Tl<sub>4</sub>SnTe<sub>3</sub> (I4/mcm, no. 140) by r²SCAN+rVV10 -> crystal density 8.58 g/cc, formation energy with respect to competing phases -2 meV/atom, E<sub>coh</sub> per atom 2.86 eV per atom [expt.: density 8.53 g/cm³ (tetragonal, directly measured)]
Sn<sub>2</sub>O<sub>3</sub> (R3m, no. 160) by r2SCAN meta-GGA -> E<sub>f</sub> -1.5 eV per atom
LiSbS2 (Fd-3m) by HSE06 hybrid DFT -> theoretical smallest valence-to-conduction band separation at the same k-point 2.15 eV
LiSrN (P4<sub>2</sub>/mmc, no. 131) by r2SCAN meta-GGA -> ⁷Li nuclear quadrupole resonance frequency 0.370 MHz, C<sub>Q</sub>(⁷Li) 0.740 MHz
SnP<sub>2</sub>Se<sub>6</sub> (R3, no. 146) by rev-vdW-DF2 -> E<sub>f</sub> -0.1 eV per atom
MgSbS<sub>2</sub>Br (C2/m, no. 12) by rev-vdW-DF2 -> cell volume per atom 23 Å^3/atom
Rb<sub>2</sub>PbF<sub>6</sub> (P31c, no. 159) by r2SCAN meta-GGA -> ε<sub>∞</sub> 2.19, lowest zone-center optical phonon frequency 31 cm⁻¹, maximum phonon frequency ω<sub>max</sub> at Γ (with NAC) 514 cm⁻¹, mean polar phonon frequency 91 cm⁻¹
KMgP (P4/nmm) by r²SCAN+rVV10, with polar phonons by Feynman's polaron -> large-polaron mass m<sub>pol</sub> (holes) 1.562 m_0